Formula & Case & Functional & Remark & Bond distance of the new C–In bond in the final state [angstrom] \\
\hline
fluorinated (111)-oriented slab of bixbyite In$_2$O$_3$ with 3.4 × 10¹⁴ fluorine atoms per cm² & ligand transfer F* + AlCl(CH3)2 → CH3* + AlFCl(CH3), which hands CH3 to a top In atom (originally bonded to 3 O and 3 F; already with 2 CH3 in place of as many F; already 2.7 Å from its original site), 1.78 nm² cell & r²SCAN+rVV10 & other bonds change too & 2.13 \\